Computed values

Ga$_2$CoIr (P4/mmm) | MACE-MPA-0 (machine-learned potential) | volume per atom 13.1 A^3/atom
Ti6Sb2O (C2/m) | HSE06 | volume per atom 16.2 A^3/atom